With PET-OMAD-S+D3(BJ) (machine-learned potential), we obtain for HfZrSe4 in P-3m1 (+2.4% shear strain between [1-100] and [11-20]) an energy relative to the unstrained cell of 1.644 meV/atom and a shear stress of 1.002 GPa.
With GFN1-xTB (tight binding), we obtain for the gallium indium nitride GaIn3N4 in P3m1 ([11-20], [0001] shear strain component = +3.6%) an energy relative to the unstrained cell of 1.747 meV/atom and a shear stress of 0.962 GPa.
Calculations on an atomically thin sheet of hafnium titanium sulfide Hf2TiS6 (biaxial in-plane strain ε = +1.5%) with DFT (PBEsol) yield an energy relative to the unstrained cell of 4.334 meV/atom and a mean in-plane stress, positive in tension of 1.399 N/m.
Calculations on GeSiO4 in C2 (uniaxial ε_[100] = +1.5%, ε⊥ = 0) with DFT (PBE) yield an energy relative to the unstrained cell of 0.578 meV/atom and a uniaxial stress, positive in tension of 1.022 GPa.
Calculations on GeSi2O6 in C222 (-1.2% biaxial strain in the (001) plane) with DFT (PBE) yield an energy relative to the unstrained cell of 1.547 meV/atom and a mean in-plane stress, positive in tension of -1.389 GPa.
Calculations on InGaN2 in Cm (+3% uniaxial strain along [100]) with GFN1-xTB (tight binding) yield an energy relative to the unstrained cell of 4.166 meV/atom and a uniaxial stress, positive in tension of 2.997 GPa.
With PET-OMAD-S (machine-learned potential), we obtain for W5GeSi9 in Imm2 (ε_[010] = -3.6%, uniaxial) an energy relative to the unstrained cell of 19.25 meV/atom and a uniaxial stress, positive in tension of -12.78 GPa.
With MACE-MPA-0+D3(BJ) (machine-learned potential), we obtain for the scandium indium yttrium nitride ScIn2YN4 in P3m1 ((11-20) in-plane biaxial strain of -3%) an energy relative to the unstrained cell of 10.55 meV/atom and a mean in-plane stress, positive in tension of -3.321 GPa.
With MACE-MPA-0 (machine-learned potential), we obtain for the indium aluminum oxide In3AlO6 in R3 ((0001) in-plane biaxial strain of -2.4%) an energy relative to the unstrained cell of 15.54 meV/atom and a mean in-plane stress, positive in tension of -8.928 GPa.
Calculations on HZO (HfZrO4) in Pmmn ((001) in-plane biaxial strain of -1.5%) with DFT (PBEsol) yield an energy relative to the unstrained cell of 9.782 meV/atom and a mean in-plane stress, positive in tension of -9.331 GPa.
Calculations on aluminum nitride (AlN) ((0001) in-plane biaxial strain of +1.5%) with PET-OMAD-S+D3(BJ) (machine-learned potential) yield an energy relative to the unstrained cell of 6.199 meV/atom and a mean in-plane stress, positive in tension of 6.221 GPa.
With EAM (force field), we obtain for intermetallic AgCuAl6 in P4/mmm ((001) biaxial strain, ε∥ = +1.6%, ε⊥ = 0) an energy relative to the unstrained cell of 5.436 meV/atom and a mean in-plane stress, positive in tension of 3.209 GPa.
With Tersoff (force field), we obtain for silica (SiO2) in C2 ((001) in-plane biaxial strain of +2%) an energy relative to the unstrained cell of 5.108 meV/atom and a mean in-plane stress, positive in tension of 2.199 GPa.
With DFT (LDA), we obtain for In2AlAs2Sb in Imm2 (+2.4% uniaxial strain along [001]) an energy relative to the unstrained cell of 2.374 meV/atom and a uniaxial stress, positive in tension of 1.266 GPa.
With PET-OMAD-S (machine-learned potential), we obtain for an atomically thin sheet of magnesium tin sulfide MgSnS2 (+2% uniaxial strain along the shortest lattice vector) an energy relative to the unstrained cell of 0.951 meV/atom and a uniaxial stress, positive in tension of 0.484 N/m.
With SevenNet-0 (machine-learned potential), we obtain for La2YLuO6 in Pm (-3.6% uniaxial strain along [010], other dimensions held) an energy relative to the unstrained cell of 12.19 meV/atom and a uniaxial stress, positive in tension of -7.109 GPa.
With MACE-MPA-0 (machine-learned potential), we obtain for Li2TiWO6 in R3 (+2.4% uniaxial strain along [0001], other dimensions held) an energy relative to the unstrained cell of 3.626 meV/atom and a uniaxial stress, positive in tension of 4.537 GPa.
Calculations on hcp lanthanum in P63/mmc ((0001) in-plane biaxial strain of -1.6%) with DFT (PBEsol) (remark: doubtful) yield an energy relative to the unstrained cell of 2.590 meV/atom.
Calculations on Cs3Cl2Br in Immm (ε_[100] = -3.6%, uniaxial) with vdW-DF-cx yield an energy relative to the unstrained cell of 1.876 meV/atom and a uniaxial stress, positive in tension of -0.372 GPa.
Calculations on an atomically thin sheet of tin monoxide (SnO) (in-plane uniaxial ε = +2.4%, ⊥ shortest lattice translation) with PET-OMat-S (machine-learned potential) yield an energy relative to the unstrained cell of 0.107 meV/atom and a uniaxial stress, positive in tension of 0.120 N/m.
With PET-OMat-S (machine-learned potential), we obtain for In4Al2As3Sb3 in P3m1 (-0.8% uniaxial strain along [11-20]) an energy relative to the unstrained cell of 0.432 meV/atom and a uniaxial stress, positive in tension of -0.538 GPa.
With GFN1-xTB (tight binding), we obtain for zinc-blende beryllium selenide (ε_[110] = +2%, uniaxial) an energy relative to the unstrained cell of 3.516 meV/atom and a uniaxial stress, positive in tension of 3.260 GPa.
With CHGNet 0.3.0 (machine-learned potential), we obtain for alpha-B in R-3m (+3.6% shear strain between [1-100] and [0001]) an energy relative to the unstrained cell of 2.859 meV/atom and a shear stress of 3.245 GPa.
With DFT (PBEsol), we obtain for Ti3SeS2 in Cm (ε_[100] = -1.6%, uniaxial) an energy relative to the unstrained cell of 3.747 meV/atom and a uniaxial stress, positive in tension of -5.060 GPa.
Calculations on gold (Au) ((001) in-plane biaxial strain of +1.5%) with EAM (force field) yield an energy relative to the unstrained cell of 1.462 meV/atom and a mean in-plane stress, positive in tension of 0.720 GPa.
Calculations on the rhenium tungsten oxide ReW2O9 in P-3m1 (ε_[11-20] = -3%, uniaxial) with PET-OMat-S (machine-learned potential) yield an energy relative to the unstrained cell of 9.198 meV/atom and a uniaxial stress, positive in tension of -6.791 GPa.
With MACE-MPA-0 (machine-learned potential), we obtain for the palladium chromium oxide PdCrO2 in C2/m ((010) biaxial strain, ε∥ = -2.25%, ε⊥ = 0) an energy relative to the unstrained cell of 15.39 meV/atom and a mean in-plane stress, positive in tension of -9.807 GPa.
With MACE-MPA-0 (machine-learned potential), we obtain for cubic perovskite strontium cobaltite in Pm-3m ((001) in-plane biaxial strain of -1%) an energy relative to the unstrained cell of 0.558 meV/atom and a mean in-plane stress, positive in tension of -0.825 GPa.
With PET-OMat-S (machine-learned potential), we obtain for PtNi3GeSi3 in Pm ([010], [100] shear strain component = +3%) an energy relative to the unstrained cell of 3.349 meV/atom and a shear stress of 2.705 GPa.
With PET-OMat-S (machine-learned potential), we obtain for CsCl-type CoFe (ε_[111] = +1%, uniaxial) an energy relative to the unstrained cell of 1.043 meV/atom and a uniaxial stress, positive in tension of 2.870 GPa.
Calculations on intermetallic TaNbGa6 in P4/mmm ((001) in-plane biaxial strain of -1.5%) with PET-OMat-S (machine-learned potential) yield an energy relative to the unstrained cell of 7.143 meV/atom and a mean in-plane stress, positive in tension of -4.904 GPa.
Calculations on Zr11VO24 in Pmm2 (+3% biaxial strain in the (001) plane) with CHGNet 0.3.0+D3(BJ) (machine-learned potential) yield an energy relative to the unstrained cell of 24.73 meV/atom and a mean in-plane stress, positive in tension of 11.05 GPa.